Calculated properties

At the DFT (r2SCAN) level, a neutral Ga vacancy (site 3 of 3) in Ga3AlP4 (space group P-1) (32-atom cell) shows a mean outward displacement of first-shell atoms from the defect site of 0.014 Å and a largest displacement magnitude among host-lattice atoms of 0.434 Å.

At the DFT (r2SCAN) level, a neutral Mn-on-Co antisite (next to 6 Fe and 2 Mn) in MnFe5Co6 (space group Immm) (24-atom cell) shows a mean outward displacement of first-shell atoms from the defect site of 0.042 Å and a largest displacement magnitude among host-lattice atoms of 0.050 Å.

According to DFT (r2SCAN), a neutral Al vacancy (V_Al) (site 4 of 5) in Pt3NiCuAl7 (space group #38) (24-atom cell) has a mean outward displacement of first-shell atoms from the defect site of 0.004 Å and a largest displacement magnitude among host-lattice atoms of 0.073 Å.

According to DFT (PBEsol), a neutral Ta vacancy (V_Ta) in InTaO4 (space group #65) (24-atom cell) has a mean outward displacement of first-shell atoms from the defect site of 0.199 Å and a largest displacement magnitude among host-lattice atoms of 0.450 Å.

According to DFT (r2SCAN), a neutral Pd vacancy in Zr2Pt3PdSi4 (space group P-4m2) (40-atom cell) has a mean outward displacement of first-shell atoms from the defect site of -0.081 Å and a largest displacement magnitude among host-lattice atoms of 0.209 Å.

According to DFT (r2SCAN), a neutral Ag vacancy (V_Ag) (12-fold site) in SrAg9Zn3 (space group #2) (26-atom cell) has a mean outward displacement of first-shell atoms from the defect site of -0.043 Å and a largest displacement magnitude among host-lattice atoms of 0.130 Å.

At the DFT (r2SCAN) level, a neutral Zn vacancy (V_Zn) in CuZnF5 (space group #15) (28-atom cell) (remark: not the ground state) shows a mean outward displacement of first-shell atoms from the defect site of 0.100 Å and a largest displacement magnitude among host-lattice atoms of 0.310 Å.

According to DFT (r2SCAN), a neutral Ru vacancy (V_Ru) (next to 8 Si) in Ru8GeSi7 (space group #123) (32-atom cell) has a mean outward displacement of first-shell atoms from the defect site of -0.071 Å and a largest displacement magnitude among host-lattice atoms of 0.074 Å.